Computed values

Zn24Be7SnTe32 [P-43m] by HSEsol => E$_{form}$ -0.52 eV per atom
GeSi$_{13}$C$_{14}$ [Pmm2, #25] by r2SCAN+rVV10 => modulus of rigidity 200 GPa, Young's modulus 463 GPa
SrRh2Ge2 [I4/mmm] by r2SCAN => average volume per atom 19.1 Å³ per atom
triclinic LiLaAg15Ga8Al7Se32 [P1, triclinic] by HSEsol => theoretical bandgap energy 1.88 eV